GdFe3Si2 [P6/mmm] | DFT (r2SCAN) | compression modulus 134 GPa
TiMn2Pd2 [Immm] | DFT (r2SCAN) | compression modulus 128 GPa
Ni2Si [P-62m] | DFT (r2SCAN) | compression modulus 216 GPa [measured: Ni2Si (Pbnm, Pnma): bulk modulus 147 GPa (third-order Birch-Murnaghan fit to 75 GPa, X-ray diffraction)]
Ba3NiO5 [I4/mcm] | DFT (r2SCAN) | compression modulus 78 GPa
TlCuMoSe2S2 [C2] | DFT (r2SCAN) | compression modulus 12 GPa
V2Fe4ZnSi [P4/mmm] | DFT (r2SCAN) | compression modulus 160 GPa
YSn2O3F [Imm2] | r²SCAN+rVV10 | compression modulus 61 GPa
silicon dioxide (SiO2) [I-42d] | DFT (r2SCAN) | compression modulus 26 GPa [measured: SiO2 (amorphous, vitreous silica): bulk modulus 37.4 GPa (298 K)]
népouite (nickel silicate hydroxide) [P31m] | r²SCAN+U | compression modulus 72 GPa
Sr10Ni5O19 [Immm] | r²SCAN+U | compression modulus 114 GPa
CuZn2(PO4)2 [I4cm] | DFT (r2SCAN) | compression modulus 84 GPa
Li2NiMn(PO4)2 [P21/m] | r²SCAN+U | compression modulus 100 GPa